crystal	space group	functional	remark	energy of mixing from ZnCdGe2As4 and ZnCdSn2As4 in the P1 structure [meV/atom]
Zn3Cd3Sn5GeAs12	P1	HSE06	doubtful: it includes the strain energy of another functional's geometry	4.264